| Formula | Theory | Remark | Result |
|---|---|---|---|
| metathesis reaction Ta(CH₃)Cl₄ + Al(CH₃)₃ → Ta(CH₃)₂Cl₃ + Al(CH₃)₂Cl in the gas phase | CCSD(T)//ωB97X-D3(BJ) | not checked against measurements | Δ_rH(298 K) -36.4 kJ/mol |
| isolated Sr atom on substrate-free 1H-WS₂ single layer with two side-by-side through-thickness S divacancies | rev-vdW-DF2 on r2SCAN+rVV10 geometries | the same calculation in r2SCAN+rVV10 missed its lab check | adsorption energy at the most stable site, relative to the isolated atom (positive = bound) 3.59 eV; E_TS (through-sheet penetration, free atom = 0) 1.62 eV; energy at the most stable site relative to an adatom on the pristine sheet -2.73 eV; energy difference between the penetration transition state and an adatom on the pristine sheet, positive if the transition state is higher 2.47 eV |